Computed values

When Mg on Sc's site in ScTiSbO6 [P-31c] is calculated with r²SCAN with HSE06 band edges, the number of unpaired electrons per defect of charge +1 is 0.00, the number of unpaired electrons per defect of charge 0 is 1 and the number of unpaired electrons per defect of charge -1 is 0.00.

We ran r2SCAN on a (121)-oriented surface of orthorhombic BiNbO$_{4}$ (terminated by O over O and 2 O) and found that its surface energy per unit area is 0.75 J/m2.